Simulation summary

1. Se₄SnZr (Imm2), 2D sheet, 2 layers: vdW-DF-cx (remark: doubtful) IP 5.5 eV
2. ordered Mg₀.₅Hg₀.₅Te(112̄0) slab (P3m1), 6.9 Å film: r2SCAN IP 5.6 eV